| crystal | symmetry | theory | result |
|---|---|---|---|
| Ni6Si2Tm3 | Im-3m | r²SCAN | ħω_p 1.45 eV; square root of the mean-square Fermi velocity 2.32 ×10⁵ m/s; product of resistivity and mean free path 57.5 ×10⁻¹⁶ Ω m² |
| BeF4NaTl | P2_1/m | r2SCAN+rVV10 shifted to the HSE06 gap | static refractive index n(0) 1.62; electronic contribution to the dielectric constant 2.62; optical constant n at 589 nm 1.64; birefringence Δn at long wavelengths 0.035; birefringence value (Δn) at λ = 589 nm 0.042; Abbe number (νd) 37 |
| C20H26CdN4O12S2 | P-1 | r2SCAN+rVV10 | EFG Vzz (Cd) -7.07 ×10²¹ V/m²; asymmetry parameter of the electric field gradient at Cd 0.83; EFG Vzz (S) 0.50 ×10²¹ V/m²; asymmetry parameter of the electric field gradient at S 0.35; magnitude of the S quadrupole coupling constant 0.836 MHz; highest ν_NQR(S) 0.426 MHz |
| Ti6O2N | P-31m | r²SCAN | density of electronic states at εF 0.67 per eV per atom |
| LiTl2U2S6 | C2/m | r2SCAN+rVV10 | S 3p electron count per atom (filled states) 4.5; sulfur 3p band centre (filled states only, Fermi level at zero) -2.91 eV |
| Ba8Ge2In | C2/m | r²SCAN | Ba 5p electron count per atom (filled states) 6.0; barium 5p band centre (filled states only, Fermi level at zero) -14.59 eV; In 5s electron count per atom (filled states) 1.7; indium 5s band centre (filled states only, Fermi level at zero) -4.99 eV; In 5p electron count per atom (filled states) 3.5; indium 5p band centre (filled states only, Fermi level at zero) -0.89 eV |
| La8PtP3Te4 | R-3m | r2SCAN+rVV10 | ρλ product along the least favorable axis 52.9 ×10⁻¹⁶ Ω m²; spin polarization P of the electric current 1 % |
| AsCoPt5 | P4/mmm | r²SCAN | volume per atom 15.6 Å³ per atom |
| FeNiCu2 | R3m | r²SCAN | enthalpy of formation 0.04 eV per atom |
| Rb2HfBrCl5 | I4mm | r2SCAN+rVV10 | Rb 4p electron count per atom (filled states) 6.0; occupied Rb 4p band center relative to the valence band maximum -8.92 eV; Hf 5d electron count per atom (filled states) 2.5; Br 4p electron count per atom (filled states) 5.5; occupied Br 4p band center relative to the valence band maximum -1.03 eV; Cl 3p electron count per atom (filled states) 5.5 |
| La3ZnO6 | Cmc21 | r²SCAN | ρλ product along the least favorable axis 729 ×10⁻¹⁶ Ω m²; spin polarization P of the electric current -99 % |
| La2IrPdP2 | P-6m2 | r²SCAN | C_abs/V of a small sphere in water (400–700 nm) 15 μm²/μm³; C_abs/V of a small sphere in water (700–1350 nm) 8.1 μm²/μm³ |
| As6BaPt4 | C2/c | r²SCAN | splitting of the top two valence bands 0.32 eV |
| Sc3Zn3Al | Imm2 | r²SCAN | PDOS(EF) of scandium 3d orbitals per eV per atom of Sc 1.04; PDOS(EF) of zinc 3d orbitals per eV per atom of Zn 0.015; PDOS(EF) of aluminum 3p orbitals per eV per atom of Al 0.29 |
| CaGeRh | P2_1/c | r²SCAN | reflectance dip wavelength 540 nm; dip reflectivity R_dip 44 % |
| B4VW3 | Pmm2 | r²SCAN | second-order elastic constant C11 600 GPa; second-order elastic constant C12 208 GPa; second-order elastic constant C13 228 GPa; second-order elastic constant C22 566 GPa; second-order elastic constant C23 231 GPa; second-order elastic constant C33 589 GPa |
| Ba4MgSn3O12 | Im-3m | r²SCAN | PDOS(EF) of barium 5d orbitals per eV per atom of Ba 0.044; PDOS(EF) of tin 5s orbitals per eV per atom of Sn 0.001; PDOS(EF) of tin 5p orbitals per eV per atom of Sn 0.013; PDOS(EF) of oxygen 2p orbitals per eV per atom of O 0.82 |
| MnNa2ScTe4 | P2/m | r2SCAN+rVV10 | NN Mn–Te separation 2.84 Å; NN Sc–Te separation 2.90 Å; NN Na–Te separation 3.15 Å |
| Ag10CaPd2 | Fmmm | r²SCAN | interband contribution to ε2 at 3 eV 5.7; interband contribution to ε2 at 5 eV 3.7 |
| CuLa2Pt | Pmc2_1 | r²SCAN | ħω_p 3.09 eV; square root of the mean-square Fermi velocity 3.29 ×10⁵ m/s; product of resistivity and mean free path 18.8 ×10⁻¹⁶ Ω m²; lowest free-carrier plasma energy 2.97 eV; ħω_p (max) 3.19 eV; ρλ product along the best axis 18.1 ×10⁻¹⁶ Ω m² |
| LiSrRuF6 | P312 | HSE06 | computed energy band gap 2.77 eV |
| Br6In2NaPu | R3 | r2SCAN+rVV10 | site-resolved magnetic moment (Pu) 4.79 μB |
| LaSe2 (lanthanum diselenide) | P4/nmm | r2SCAN+rVV10 | bulk modulus B 76 GPa |
| InLaMgY | F-43m | r²SCAN | La 5d electron count per atom (filled states) 2.6; lanthanum 5d band centre (filled states only, Fermi level at zero) -1.54 eV; La 4f electron count per atom (filled states) 0.1; lanthanum 4f band centre (filled states only, Fermi level at zero) -0.86 eV; Y 4d electron count per atom (filled states) 2.0; yttrium 4d band centre (filled states only, Fermi level at zero) -1.32 eV |